First-principles data

| compound | case | method | remark | average static electronic dipole polarizability [Å3] |
|---|---|---|---|---|
| gaseous Ni(PF3)4 | name: tetrakis(trifluorophosphine)nickel | ωB97M-V without VV10//ωB97X-D3(BJ) | not checked against measurements | 18.1 |
| gaseous ClNO | name: nitrosyl chloride | ωB97M-V without VV10//ωB97X-D3(BJ) | not checked against measurements | 4.97 |